amorphous Ga-Zn oxide (Ga:Zn = 2:1), Ga atom (bonded to 4 O; 2.90 Å from the defect) at interstitial H (charge +1; as a hydroxyl; nearest metals Zn at 2.4 Å, Ga at 2.5 Å, Ga at 2.8 Å, Ga at 2.8 Å and Ga at 2.9 Å) | HSE06 on r2SCAN geometries (remark: such values missed their lab check; a learned potential made the glass; includes a lasting rearrangement of the glass) | quadrupole coupling C_Q of ⁷¹Ga 16.7 MHz
amorphous Ga2O3, Ga atom (bonded to 5 O; 3.79 Å from the defect) at interstitial H (charge +1; as a hydroxyl; nearest metals Ga at 2.3 Å, Ga at 2.3 Å, Ga at 2.5 Å, Ga at 2.5 Å and Ga at 3.1 Å) | LAK on r2SCAN geometries (remark: such values missed their lab check; a learned potential made the glass) | quadrupole coupling C_Q of ⁷¹Ga 7.9 MHz
amorphous gallium zinc oxide with an atomic Ga:Zn ratio of 5:1, Ga atom (bonded to 5 O; 3.53 Å from the defect) at an O vacancy holding two H (charge +2; as one H on metal and a hydroxyl; the missing O was bonded to 3 Ga; nearest metals Ga at 1.8 Å, Ga at 2.0 Å, Ga at 2.2 Å, Ga at 3.1 Å and Zn at 3.6 Å) | r²SCAN (remark: such values missed their lab check; a learned potential made the glass) | quadrupole coupling C_Q of ⁷¹Ga 11.6 MHz | field-gradient asymmetry η 0.83
amorphous indium gallium oxide with an atomic In:Ga ratio of 1:5, Ga atom (bonded to 5 O; 2.50 Å from the defect) at interstitial H (charge -1; as a hydroxyl; nearest metals Ga at 2.5 Å, Ga at 2.5 Å, Ga at 2.6 Å, Ga at 2.6 Å and Ga at 3.0 Å) | HSE06 on r2SCAN geometries (remark: such values missed their lab check; a learned potential made the glass; metals trap two of the electrons, and in HSE06 such forms are almost never as stable as charge +1) | quadrupole coupling C_Q of ⁷¹Ga 19.4 MHz